{"compound": "In3AsSb2", "space_group": "Cmc21", "system": "(100) surface, 8.7 Å film", "method": "WC", "remark": "doubtful: it includes the strain energy of another functional's geometry", "specific surface energy [J m⁻²]": 0.49}
{"compound": "Ga₃AlN₂As₂", "space_group": "Cm, monoclinic", "system": "(010) surface plane, 5.3 Å thick film", "method": "DFT-PBEsol", "specific surface energy [J m⁻²]": 0.45}
{"compound": "ScBiO3", "space_group": "P21/c", "system": "(001) surface, 3.8 Å film", "method": "DFT-HSE06", "specific surface energy [J m⁻²]": 0.38}
{"compound": "BaCaPt₂Ga₂", "space_group": "P3̄m1, trigonal", "system": "(112̄0) surface plane, 4.4 Å thick film", "method": "DFT-r2SCAN", "specific surface energy [J m⁻²]": 0.76}